Calculations on Zn2VS4 in I-4 with WC yield a magnetic moment of 0.14 μB/atom.